Calculated properties

1. IGZO in #160, Al atom occupying a Zn lattice site, ordered approximant, net defect charge +1 e: r2SCAN + T-matrix (remark: not checked against measurements; the defect's scattering is probably a little low; a charged defect's resonance can depend on the cell's size; the real, disordered material conducts heat much less well) lowest resonant phonon-scattering frequency (sharp or broad, from the scattering phase shifts) 4.4 THz